amorphous HfO2 with 6.7 OH/nm², reaction O-H* + Hf(OtBu)4 → O-Hf(OtBu)3* + tBuOH (Hf(OtBu)4 = tetrakis(tert-butoxo)hafnium) at a full inhibitor layer of (dimethylamino)trimethylsilane (bound by SiMe3(NMe2) + H* → SiC3H9* + C2H7N; 2.5 per nm²), less one molecule per cell,, 1.19 nm² cell, gas at 10 Pa by transition-state theory on rev-vdW-DF2//r2SCAN+rVV10 (remark: not checked against measurements; crowded by its periodic images; one patch of a glass that a learned potential made; with estimated vibrations) → log10 of the site-normalized net reaction rate in s⁻¹ at 150 °C, with competing channels neglected -13.7, log10 of the site-normalized net reaction rate in s⁻¹ at 250 °C, with competing channels neglected -12.4, log10 of the site-normalized net reaction rate in s⁻¹ at 350 °C, with competing channels neglected -11.5